compound  symmetry  system  theory  remark  result  observed
zinc sulphide  No. 186  under biaxial strain of +1% in the (0001) plane  PBEsol0  -  theoretical direct band gap 3.795 eV  unstrained ZnS (cubic, F-43m): band gap 3.8 eV (single crystal)
RbAuSeS  Pmc21  -  DFT (LDA)  -  atomic volume 26.0 Å3/atom  -
HfNb2  Cmcm  -  PET-MAD-S 1.6 (machine-learned potential)  -  formation energy from the elements 0.05 eV atom⁻¹  -
MgIn2GeN4  No. 121  -  DFT (r2SCAN)  without LO-TO splitting  highest optical phonon frequency at Γ 694 cm^-1  -
V2In  No. 139  -1.5% uniaxial strain parallel to [001]  r²SCAN+rVV10  -  electronic density of states near the Fermi level (within about 0.2 eV) 0.644 states/eV per atom; mean Fermi speed 3.740 10⁵ m/s; free-carrier plasma energy averaged over all directions 4.194 eV; ω_p (basal plane) 4.899 eV; ħω_p,c 2.184 eV; ρ_0λ averaged over transport directions 11.95 10⁻¹⁶ Ω m²  -
Li6S2Se  I4/mmm  -1.5% biaxial strain in the (001) plane  DFT (r2SCAN)  -  lattice constant a 4.030 Å; lattice parameter c 17.51 Å; calculated density 2.157 g/cm^3; mean nearest-neighbor separation 2.474 Å; min. S–1NN distance 2.466 Å; longest S bond length in the first coordination shell 2.469 Å  -
Ti2ZnGa  No. 139  -  HSE12  -  theoretical band gap E_g 0.00 eV  -
Ca4BiTe2Br  I4/mmm  -  PBEsol+D3  -  B_0 41 GPa  -
Ag2SiSe3  P21/c  -3.6% uniaxial strain along [010], other dimensions held  DFT (r2SCAN)  without LO-TO splitting  highest optical phonon frequency at Γ 470 cm^-1  -
Nb4Ru2Mo3  P-3m1  -  DFT (r2SCAN)  -  basal-plane resistivity due to electron-phonon scattering at room temperature 31.26 μΩ·cm; phonon-limited resistivity along the c axis at room temperature 22.27 μΩ·cm; e-ph coupling constant 0.609; electron mean free path at room temperature 5.249 nm  -
Ca2IrInN  No. 123  -  DFT-PBEsol  -  B_0 83 GPa  -
SbS2  No. 5  -  r²SCAN+D3(BJ)  -  theoretical direct band gap 1.675 eV  -
MgAgCl3  No. 162  -  hybrid DFT (HSE06)  -  theoretical band gap E_g 4.64 eV  -
Mg2Zn5S7  No. 160  -  hybrid DFT (HSE06)  -  theoretical direct band gap 3.507 eV  -
Ta3ZrC4  P-6m2  -  PET-MAD-S 1.6 (machine-learned potential)  -  C44 127.2 GPa; Poisson's ratio (Voigt–Reuss–Hill average) 0.258; speed of sound (longitudinal, polycrystalline) 5.860 km/s; speed of sound (shear waves, polycrystal) 3.346 km/s; Debye temperature from elastic constants 489.4 K  -
LaPtSi2  No. 166  -  PET-OMAD-S (machine-learned potential)  -  formation energy from the elements -1.03 eV atom⁻¹  -
Ga4Al2Sb5As  No. 21  -  DFT (r2SCAN)  -  electronic density of states near the Fermi level (within about 0.4 eV) 0.360 states/eV per atom; max. Γ phonon freq. (computed cell) 266.4 cm^-1  -
Y2BiSbS6  Pm  -  hybrid DFT (HSE06)  -  theoretical band gap E_g 1.42 eV  -
Ti2ZnN  No. 166  -  PET-OMat-S (machine-learned potential)  -  Hill-averaged shear modulus G_H 81.93 GPa; Hill-averaged Young's modulus 201.3 GPa; C11 267.3 GPa; C12 54.25 GPa; C13 67.21 GPa; C33 205.9 GPa  -
Sr3NiO4  R-3c  -  DFT (r2SCAN)  -  average electron effective mass 3.08 m_0  -
CaCdNH  No. 186  -  SevenNet-0 (machine-learned potential)  -  C44 12.65 GPa; Poisson's ratio (Voigt–Reuss–Hill average) 0.309; speed of sound (longitudinal, polycrystalline) 4.323 km/s; speed of sound (shear waves, polycrystal) 2.274 km/s; Debye temperature from elastic constants 302.9 K  -
Ba2MgAgAu4Zn4  No. 12  -  vdW-DF3-opt1  doubtful: it includes the strain energy of another functional's geometry  formation energy from the elements -0.47 eV atom⁻¹  -
Na2ZnSiS2Se2  No. 42  (010) biaxial strain, ε_∥ = +2.4%, ε_⊥ = 0  DFT (r2SCAN)  -  static ε_r 7.9  -
Ru2Si  No. 225  at a pressure of 8 GPa  DFT-PBEsol  -  lattice constant a 5.510 Å; calculated density 9.140 g/cm^3; mean nearest-neighbor separation 2.386 Å; min. Si–1NN distance 2.386 Å; longest Si bond length in the first coordination shell 2.386 Å; volume change -3.084 %  Ru2Si (orthorhombic, Pnma) at ambient pressure: density 9.75 g/cm³